DFT results

At the DFT (r2SCAN) level, Cr on Ti's site in tetragonal SrTiO3 [I4/mcm] (charge +2) (remark: such values missed their lab check, which had only other elements; metastable, as the same atoms form a lower defect) shows an initial-state Sr 3d core-level shift ΔE<sub>B</sub> with respect to the perfect crystal for the atom at 3.3 Å from the defect centre of 0.01 eV, an initial-state Sr 3d BE shift vs. the perfect crystal (avg. of 5 atoms, 3.4 Å from defect center) of 0.01 eV, an initial-state Sr 3d BE shift vs. the perfect crystal (avg. of 2 atoms, 3.5 Å from defect center) of -0.06 eV and an initial-state Ti 2p BE shift vs. the perfect crystal (avg. of 2 atoms, 3.9 Å from defect center) of -0.12 eV.